Calculated properties

## titanium on the silicon site near the SiO₂/Si₃N₄ interface, d = 1.1 Å from interface 2 into a-SiO₂, first shell 1 N / 3 O
TASK results
remark: one site in one model; shallow levels aren't counted
lowest-formation-energy charge state with the Fermi level at the valence band edge of amorphous Si₃N₄: 0.00 e
defect charge state with the Fermi level at the conduction band edge of amorphous Si₃N₄: -1 e

## α-PdCl₂(110) surface, reaction Pd(C2H5)* + Cl* + C2H6(g) → Pd(C2H5)2* + HCl(g) at a top Pd atom (originally bonded to 4 Cl), lateral cell area of 1.55 nm²
HSE06-D3(BJ)//r2SCAN+rVV10 results
remark: not checked against measurements; a state may be metastable
energy change on ligand uptake: 1.36 eV

## cubic HfC in Fm3̄m, vacancy-assisted Os migration, substitutional on the C site, paired with V_C
PBEsol on r2SCAN geometries results
remark: the same calculation in r2SCAN missed its lab check
activation energy for diffusion with a frozen-in vacancy concentration: 1.95 eV

## monoclinic ZrO₂ in P2₁/c, O interstitial paired with a Si substitutional on Zr (Oᵢ–Si_Zr), charge -1, spin 1/2, about C1 symmetry, nucleus: Zr with 7 O at 2.08 to 2.21 Å, 3.28 Å from the atom with the most spin
r2SCAN on HSE06 geometries results
remark: this charge is never the stable one; the isotropic part is numerically unsure by about 3 MHz; the isotropic part lacks core polarization; in a test radical the isotropic part was over 25% off the all-electron value
⁹¹Zr isotropic hyperfine coupling constant: 5.33 MHz

## reaction Cu(vtms)* → Cu* + vtms* on Al/Cu-terminated η2-CuAl(001) (axes b < c < a), vtms: vinyltrimethylsilane, SiC5H12
harmonic transition-state theory on r2SCAN+rVV10//rev-vdW-DF2 results
remark: the same calculation in rev-vdW-DF2 missed its lab check on barriers; DFT didn't follow the whole path
log₁₀ of the forward rate constant kf (s⁻¹) at 200 °C: 6.8
log₁₀ of the forward rate constant kf (s⁻¹) at 300 °C: 7.8
log₁₀ of the forward rate constant kf (s⁻¹) at 400 °C: 8.4
log10 of the reverse reaction rate per site in s⁻¹ at unit coverages and 300 °C: 10.1

## Ni(CH2CHCH2)Cp adsorbed on Si-terminated NiSi2(111) precovered with 5.2 H per nm², simulation cell of 1.15 nm² in the surface plane
r2SCAN+rVV10//rev-vdW-DF2 results
remark: the same calculation in rev-vdW-DF2 missed its lab check on clean surfaces
ΔE_form vs. gas-phase CpNi(CH2CHCH2): -1.76 eV
weakening of adsorption relative to the clean surface (positive if weaker): 0.18 eV

## isolated Co adatom on 2 ML of pseudomorphic Al on Ru(0001)
r2SCAN+rVV10 results
remark: this method missed its lab check on metal adatoms; probably depends on the cell's size; the added element's arrangement is assumed; one such structure, met by chance
adsorption energy of the atom from vacuum, after it has incorporated into or reconstructed the surface: -4.964 eV

## bare Ag(111) substrate, ordered monolayer of the thiol C11H24OS (R-SH → RS* + ½ H2, R = 11-hydroxyundecyl), molecules packed at 5.56 per nm², 2 to a cell
r2SCAN+rVV10 on rev-vdW-DF2 geometries results
remark: not checked against measurements; without the metal adatoms that real thiolates bind
energy change per molecule on reaction of the gas with the uncoated surface (negative if energy is released): -1.80 eV